Simulation summary

Q: What does rSCAN give for monoclinic Cu2SiSe3 (space group No. 8) (Cm-type ordering)?
A: The near-Fermi-level density of states (DOS, window half-width ≈ 0.4 eV) is 0.248 states/eV per atom.